| crystal | symmetry | theory | E$_{VBM}$ − E$_{VBM}$(opposite spin) [eV] | E$_{CBM}$(opposite spin) − E$_{CBM}$ [eV] |
|---|---|---|---|---|
| trigonal TlCr(SO$_4$)$_2$ | P-3 | r²SCAN+U | 0.36 | 0.81 |